Calculated properties

formula; space group; method; computed change of the functional's gap to the half-Heusler form [eV]; change of volume to the half-Heusler form [%]
CaNaSb; P4/nmm; the relaxation of a second structure type (r2SCAN); 0.53; 13.5
CaNaAs; P4/nmm; the relaxation of a second structure type (r2SCAN); 0.64; 12.5